DFT results

Within r2SCAN+rVV10, Li2AuGeTe4 (I-42m) is found to have a heat of formation of -0.37 eV atom⁻¹. Tl2YScTe4 (R-3m) was studied in DFT-HSE06, where its calculated E_gap equals 0.71 eV.